- O5Ta2 (No. 65), Cmmm starting structure: DFT-LDA (remark: without LO-TO splitting) highest optical phonon frequency at Γ 875 cm^-1
- Ga2Al3P2As3 (R3m): MACE-MPA-0 (machine-learned potential) (remark: without LO-TO splitting) highest optical phonon frequency at Γ 408 cm^-1
- InAl4 (R-3m): PET-OMat-S (machine-learned potential) (remark: without LO-TO splitting) highest optical phonon frequency at Γ 311 cm^-1
- CoGe (No. 221): revPBE (remark: without LO-TO splitting) highest optical phonon frequency at Γ 164 cm^-1
- MoSiSn (No. 153), ε_biax = -3% in the (0001) plane, all other strains zero: r²SCAN+D3(BJ) (remark: without LO-TO splitting) highest optical phonon frequency at Γ 367 cm^-1
- PdPt4Ni3 (P4mm): PET-OMat-S (machine-learned potential) (remark: without LO-TO splitting) highest optical phonon frequency at Γ 239 cm^-1
- LiCo2O3 (C2/c): MACE-MPA-0 (machine-learned potential) (remark: without LO-TO splitting) highest optical phonon frequency at Γ 467 cm^-1
- AlNi (No. 166), ε_biax = +1.6% in the (0001) plane, all other strains zero: DFT (PBE) (remark: without LO-TO splitting) highest optical phonon frequency at Γ 325 cm^-1
- ordered Si2.25Ge0.75N4 (No. 1), biaxial ε∥ = -1%, (100) plane: DFT (PBE) (remark: without LO-TO splitting) highest optical phonon frequency at Γ 1009 cm^-1
- ordered Ge0.75Si0.25 (No. 115): DFT-LDA (remark: without LO-TO splitting) highest optical phonon frequency at Γ 404 cm^-1
- ordered HgSe0.75S0.25 (No. 215): r²SCAN+D4 (remark: without LO-TO splitting) highest optical phonon frequency at Γ 236 cm^-1
- ordered Ga0.5Al0.5N (No. 156), +1% strain applied along the [0001] axis: DFT (PBEsol) (remark: without LO-TO splitting) highest optical phonon frequency at Γ 690 cm^-1
- Si2Tc2Th (No. 139), biaxial ε∥ = -0.8%, (001) plane: SevenNet-l3i5 (machine-learned potential) (remark: without LO-TO splitting) highest optical phonon frequency at Γ 339 cm^-1
- ordered Ga0.5Al0.5P0.25As0.75 (No. 38): DFT (PBEsol) (remark: without LO-TO splitting) highest optical phonon frequency at Γ 408 cm^-1
- N2TaTi (No. 123), ε_biax = +2.4% in the (001) plane, all other strains zero: CHGNet 0.3.0 (machine-learned potential) (remark: without LO-TO splitting) highest optical phonon frequency at Γ 310 cm^-1
- LuGa3O6 (Cm): DFT (PBE) (remark: without LO-TO splitting) highest optical phonon frequency at Γ 750 cm^-1